Simulation summary

Formula & Space group & System & Theory & Calculated energy gap [eV] \\
\hline
La₃P₂S & P3̄m1 & (112̄0) surface, 8.4 Å film & DFT-HSE06 & 0.00 \\
Ir-Ni compound Ir₄Ni₅ & I4/mmm & (110) surface, 11.0 Å film & vdW-DF2 & 0.00 \\
hexalithium uranate (Li₆UO₆) & R3̄m & - & DFT-r2SCAN & 2.39 \\
AgTeI & C2/m & (010) surface, 10.5 Å film & HISS+SOC & 0.00 \\
Ba-Ir-Pd-In compound Ba₂IrPdIn₄ & Amm2 & (110) surface, 9.8 Å film & DFT-HSE06 & 0.00 \\
titanium tantalum niobium carbide TiTa₃NbC₄ & Cm & - & HISS+SOC & 0.00 \\
KIn₂ClBr₂ & I4/mmm & (110) surface, 12.9 Å film & DFT-HSE06 & 2.90 \\
sodium gallium iodide Na₄GaI₅ & C2/m & - & HISS & 4.12 \\